{"compound": "trigonal AlC2Nb", "space_group": "P3m1, #156", "method": "SCAN", "remark": "doubtful: it includes the strain energy of another functional's geometry", "formation energy [eV/atom]": -0.01}